DFT results

Mg in hcp Ru at the symmetric tilt grain boundary with boundary plane (10-13) and rotation axis [1-210] (substituting on the most open Ru site, one solute atom per 0.67 nm²) was studied in DFT (r2SCAN) (remark: this method missed its lab check), where its segregation energy relative to a substitutional site in bulk Ru (negative = favorable segregation) equals -0.66 eV.